Calculated properties

We ran scalar-relativistic r2SCAN on an isolated pair of neutral B and La atoms (lowest electronic state found, head-on collision, by centre-of-mass energy) (remark: not checked against measurements; r2SCAN's free La atom has a configuration that isn't the lowest in CCSD(T)) and found that its distance of closest approach r0 at E = 1 eV is 1.582 angstrom, its distance of closest approach r0 at E = 3 eV is 1.499 angstrom, its distance of closest approach r0 at E = 10 eV is 1.327 angstrom, its distance of closest approach r0 at E = 30 eV is 1.122 angstrom and its distance of closest approach r0 at E = 100 eV is 0.864 angstrom.
When a single gas-phase pair of neutral Fe and Sn atoms (lowest electronic state found, head-on collision, vs. center-of-mass energy) is calculated with scalar-relativistic PBE0 (remark: not checked against measurements), the distance of closest approach r0 at E = 1 eV is 1.930 angstrom, the distance of closest approach r0 at E = 3 eV is 1.822 angstrom, the distance of closest approach r0 at E = 10 eV is 1.623 angstrom, the distance of closest approach r0 at E = 30 eV is 1.382 angstrom, the distance of closest approach r0 at E = 100 eV is 1.105 angstrom and the distance of closest approach r0 at E = 300 eV is 0.851 angstrom.
When a single gas-phase pair of neutral H and Pt atoms (lowest electronic state found, head-on collision, vs. center-of-mass energy) is calculated with scalar-relativistic Hartree-Fock (remark: not checked against measurements; lacks spin-orbit coupling, which matters here), the distance of closest approach r0 at E = 1 eV is 1.150 angstrom, the distance of closest approach r0 at E = 3 eV is 1.074 angstrom, the distance of closest approach r0 at E = 10 eV is 0.928 angstrom, the distance of closest approach r0 at E = 30 eV is 0.750 angstrom and the distance of closest approach r0 at E = 100 eV is 0.546 angstrom.
When an isolated pair of neutral Be and Sn atoms (lowest electronic state found, head-on collision, by centre-of-mass energy) is calculated with scalar-relativistic MP2 (remark: not checked against measurements), the distance of closest approach r0 at E = 1 eV is 1.814 angstrom, the distance of closest approach r0 at E = 3 eV is 1.644 angstrom, the distance of closest approach r0 at E = 10 eV is 1.388 angstrom, the distance of closest approach r0 at E = 30 eV is 1.091 angstrom, the distance of closest approach r0 at E = 100 eV is 0.804 angstrom and the distance of closest approach r0 at E = 300 eV is 0.583 angstrom.
When a single gas-phase pair of neutral Nb and Hg atoms (lowest electronic state found, head-on collision, vs. center-of-mass energy) is calculated with scalar-relativistic LDA (remark: not checked against measurements), the distance of closest approach r0 at E = 1 eV is 2.152 angstrom, the distance of closest approach r0 at E = 3 eV is 2.005 angstrom, the distance of closest approach r0 at E = 10 eV is 1.768 angstrom, the distance of closest approach r0 at E = 30 eV is 1.512 angstrom, the distance of closest approach r0 at E = 100 eV is 1.222 angstrom and the distance of closest approach r0 at E = 300 eV is 0.975 angstrom.
We ran scalar-relativistic LDA on a single gas-phase pair of neutral O and Xe atoms (lowest electronic state found, head-on collision, vs. center-of-mass energy) (remark: not checked against measurements) and found that its distance of closest approach r0 at E = 1000 eV is 0.4747 angstrom and its distance of closest approach r0 at E = 3000 eV is 0.3087 angstrom.
We ran scalar-relativistic ωB97M-V on a single gas-phase pair of neutral Ca and Re atoms (lowest electronic state found, head-on collision, vs. center-of-mass energy) (remark: not checked against measurements; lacks spin-orbit coupling, which matters here) and found that its distance of closest approach r0 at E = 1 eV is 2.223 angstrom, its distance of closest approach r0 at E = 3 eV is 1.866 angstrom, its distance of closest approach r0 at E = 10 eV is 1.585 angstrom, its distance of closest approach r0 at E = 30 eV is 1.343 angstrom and its distance of closest approach r0 at E = 100 eV is 1.074 angstrom.
We ran scalar-relativistic LDA on a single gas-phase pair of neutral Sb and Ba atoms (lowest electronic state found, head-on collision, vs. center-of-mass energy) (remark: not checked against measurements) and found that its distance of closest approach r0 at E = 1000 eV is 0.743 angstrom and its distance of closest approach r0 at E = 3000 eV is 0.535 angstrom.
When an isolated pair of neutral C and Ta atoms (lowest electronic state found, head-on collision, by centre-of-mass energy) is calculated with scalar-relativistic CCSD(T) (remark: not checked against measurements), the distance of closest approach r0 at E = 300 eV is 0.637 angstrom, the distance of closest approach r0 at E = 1000 eV is 0.4369 angstrom and the distance of closest approach r0 at E = 3000 eV is 0.2902 angstrom.
We ran scalar-relativistic MP2 on a single gas-phase pair of neutral O and Rb atoms (lowest electronic state found, head-on collision, vs. center-of-mass energy) (remark: not checked against measurements) and found that its distance of closest approach r0 at E = 1000 eV is 0.424 angstrom and its distance of closest approach r0 at E = 3000 eV is 0.2747 angstrom.
When a single gas-phase pair of neutral Li and Cr atoms (lowest electronic state found, head-on collision, vs. center-of-mass energy) is calculated with scalar-relativistic PBE0 (remark: not checked against measurements), the distance of closest approach r0 at E = 1 eV is 1.757 angstrom, the distance of closest approach r0 at E = 3 eV is 1.500 angstrom, the distance of closest approach r0 at E = 10 eV is 1.155 angstrom, the distance of closest approach r0 at E = 30 eV is 0.875 angstrom, the distance of closest approach r0 at E = 100 eV is 0.620 angstrom and the distance of closest approach r0 at E = 300 eV is 0.4179 angstrom.
We ran scalar-relativistic Hartree-Fock on a single gas-phase pair of neutral Cl and Zn atoms (lowest electronic state found, head-on collision, vs. center-of-mass energy) (remark: not checked against measurements) and found that its distance of closest approach r0 at E = 1 eV is 1.699 angstrom, its distance of closest approach r0 at E = 3 eV is 1.609 angstrom, its distance of closest approach r0 at E = 10 eV is 1.431 angstrom, its distance of closest approach r0 at E = 30 eV is 1.206 angstrom, its distance of closest approach r0 at E = 100 eV is 0.924 angstrom and its distance of closest approach r0 at E = 300 eV is 0.701 angstrom.
We ran scalar-relativistic r2SCAN on a single gas-phase pair of neutral K and V atoms (lowest electronic state found, head-on collision, vs. center-of-mass energy) (remark: not checked against measurements; r2SCAN's free V atom has a configuration that isn't the lowest in CCSD(T)) and found that its distance of closest approach r0 at E = 1 eV is 2.107 angstrom, its distance of closest approach r0 at E = 3 eV is 1.819 angstrom, its distance of closest approach r0 at E = 10 eV is 1.516 angstrom, its distance of closest approach r0 at E = 30 eV is 1.242 angstrom, its distance of closest approach r0 at E = 100 eV is 0.940 angstrom and its distance of closest approach r0 at E = 300 eV is 0.709 angstrom.
We ran scalar-relativistic MP2 on a single gas-phase pair of neutral He and Sc atoms (lowest electronic state found, head-on collision, vs. center-of-mass energy) (remark: not checked against measurements) and found that its distance of closest approach r0 at E = 1000 eV is 0.2064 angstrom and its distance of closest approach r0 at E = 3000 eV is 0.1055 angstrom.
When a single gas-phase pair of neutral B and Hg atoms (lowest electronic state found, head-on collision, vs. center-of-mass energy) is calculated with scalar-relativistic MP2 (remark: not checked against measurements), the distance of closest approach r0 at E = 1 eV is 1.771 angstrom, the distance of closest approach r0 at E = 3 eV is 1.596 angstrom, the distance of closest approach r0 at E = 10 eV is 1.359 angstrom, the distance of closest approach r0 at E = 30 eV is 1.116 angstrom, the distance of closest approach r0 at E = 100 eV is 0.858 angstrom and the distance of closest approach r0 at E = 300 eV is 0.645 angstrom.
We ran scalar-relativistic LDA on a single gas-phase pair of neutral Si and Nb atoms (lowest electronic state found, head-on collision, vs. center-of-mass energy) (remark: not checked against measurements) and found that its distance of closest approach r0 at E = 1000 eV is 0.517 angstrom and its distance of closest approach r0 at E = 3000 eV is 0.3452 angstrom.